r2SCAN+rVV10 gives C12H8Cl2FeN4 (P21/c) an occupation n_3d per Fe atom of 6.2, an iron 3d band centre (filled states only, valence band top at zero) of -3.34 eV, an occupation n_2p per C atom of 2.4, a carbon 2p band centre (filled states only, valence band top at zero) of -6.45 eV, an occupation n_2p per N atom of 3.4 and a nitrogen 2p band centre (filled states only, valence band top at zero) of -5.32 eV.

r2SCAN meta-GGA gives tetragonal Eu2Ni4GeSi3 (P4mm) an occupation n_5d per Eu atom of 2.0, an EF-referenced center of mass of the occupied Eu 5d partial DOS of -3.48 eV, an occupation n_4f per Eu atom of 6.7, an EF-referenced center of mass of the occupied Eu 4f partial DOS of -0.38 eV, an occupation n_3d per Ni atom of 8.9 and an EF-referenced center of mass of the occupied Ni 3d partial DOS of -2.21 eV.

r2SCAN+rVV10 predicts that monoclinic CsK3In2Cl6 (C2/m) has an occupation n_5p per In atom of 0.8, an occupation n_3p per Cl atom of 5.7 and a chlorine 3p band centre (filled states only, valence band top at zero) of -1.99 eV.

r2SCAN meta-GGA predicts that tetragonal Nb5GaB2 (I4/mcm) has an occupation n_4d per Nb atom of 4.1, an EF-referenced center of mass of the occupied Nb 4d partial DOS of -2.04 eV, an occupation n_4s per Ga atom of 1.0, an EF-referenced center of mass of the occupied Ga 4s partial DOS of -6.89 eV, an occupation n_4p per Ga atom of 2.4 and an EF-referenced center of mass of the occupied Ga 4p partial DOS of -2.25 eV.

r2SCAN meta-GGA predicts that orthorhombic TiNi2Ga2 (Pmmn) has an occupation n_3d per Ti atom of 2.9, an EF-referenced center of mass of the occupied Ti 3d partial DOS of -2.19 eV, an occupation n_3d per Ni atom of 8.8, an EF-referenced center of mass of the occupied Ni 3d partial DOS of -2.34 eV, an occupation n_4s per Ga atom of 1.2 and an EF-referenced center of mass of the occupied Ga 4s partial DOS of -6.91 eV.

r2SCAN+rVV10 predicts that C28H28N2Ni2O14 (P-1) has an occupation n_2p per C atom of 2.6, a carbon 2p band centre (filled states only, valence band top at zero) of -5.29 eV, an occupation n_2p per O atom of 4.8 and an oxygen 2p band centre (filled states only, valence band top at zero) of -4.11 eV.

r2SCAN meta-GGA gives tetragonal EuOsRhSi2 (I-4m2) an occupation n_4d per Rh atom of 8.4, an EF-referenced center of mass of the occupied Rh 4d partial DOS of -3.16 eV, an occupation n_3p per Si atom of 2.7 and an EF-referenced center of mass of the occupied Si 3p partial DOS of -3.72 eV.

r2SCAN meta-GGA predicts that Ba2Sr3Au2 (C2/m) has an occupation n_5p per Ba atom of 6.0, an EF-referenced center of mass of the occupied Ba 5p partial DOS of -14.54 eV, an occupation n_5d per Au atom of 9.9 and an EF-referenced center of mass of the occupied Au 5d partial DOS of -4.68 eV.

r2SCAN meta-GGA predicts that orthorhombic Sr3Pt3Al (Cmcm) has an occupation n_5d per Pt atom of 9.3, an EF-referenced center of mass of the occupied Pt 5d partial DOS of -3.19 eV, an occupation n_3p per Al atom of 2.4 and an EF-referenced center of mass of the occupied Al 3p partial DOS of -3.04 eV.

r2SCAN+rVV10 gives orthorhombic Fr2Ag2TiSe4 (C222) an occupation n_4d per Ag atom of 9.8, a silver 4d band centre (filled states only, valence band top at zero) of -3.63 eV, an occupation n_3d per Ti atom of 2.8, a titanium 3d band centre (filled states only, valence band top at zero) of -2.17 eV, an occupation n_4p per Se atom of 4.9 and a selenium 4p band centre (filled states only, valence band top at zero) of -2.28 eV.

r2SCAN meta-GGA gives PdCuSb2 (P-3m1) an occupation n_5p per Sb atom of 3.4 and an EF-referenced center of mass of the occupied Sb 5p partial DOS of -3.50 eV.

r2SCAN meta-GGA gives Zr6CoSn2 (P-62m) an occupation n_4d per Zr atom of 3.1, an EF-referenced center of mass of the occupied Zr 4d partial DOS of -1.52 eV, an occupation n_3d per Co atom of 7.9, an EF-referenced center of mass of the occupied Co 3d partial DOS of -1.99 eV, an occupation n_5s per Sn atom of 1.3 and an EF-referenced center of mass of the occupied Sn 5s partial DOS of -7.84 eV.

r2SCAN+rVV10 predicts that hexagonal TlV3O6(SeO3)2 (P63) has an occupation n_6s per Tl atom of 1.9, a thallium 6s band centre (filled states only, valence band top at zero) of -2.31 eV, an occupation n_6p per Tl atom of 0.4, a thallium 6p band centre (filled states only, valence band top at zero) of -2.96 eV, an occupation n_3d per V atom of 2.9 and a vanadium 3d band centre (filled states only, valence band top at zero) of -3.25 eV.

r2SCAN+rVV10 predicts that C14H10Cl2Cu2N4 (P21/c) has an occupation n_3d per Cu atom of 9.6, a copper 3d band centre (filled states only, valence band top at zero) of -0.93 eV, an occupation n_2p per C atom of 2.6, a carbon 2p band centre (filled states only, valence band top at zero) of -6.19 eV, an occupation n_2p per N atom of 3.1 and a nitrogen 2p band centre (filled states only, valence band top at zero) of -5.96 eV.

r2SCAN+rVV10 gives monoclinic silver metaborate (AgBO2) (C2/c) an occupation n_4d per Ag atom of 9.8, a silver 4d band centre (filled states only, valence band top at zero) of -2.43 eV, an occupation n_2p per B atom of 1.0, a boron 2p band centre (filled states only, valence band top at zero) of -6.51 eV, an occupation n_2p per O atom of 4.9 and an oxygen 2p band centre (filled states only, valence band top at zero) of -4.77 eV.

r2SCAN+rVV10 predicts that triclinic C16H18CdN12O2S2 (P-1) has an occupation n_4d per Cd atom of 10, a cadmium 4d band centre (filled states only, valence band top at zero) of -7.01 eV, an occupation n_2p per C atom of 2.5, a carbon 2p band centre (filled states only, valence band top at zero) of -5.41 eV, an occupation n_2p per O atom of 5.0 and an oxygen 2p band centre (filled states only, valence band top at zero) of -5.02 eV.